Simulation summary

Within DFT-PBE, Al₂BiLuO₆ (space group #225) is found to have a lowest zone-center optical phonon frequency (negative if imaginary) of -289.2 cm⁻¹.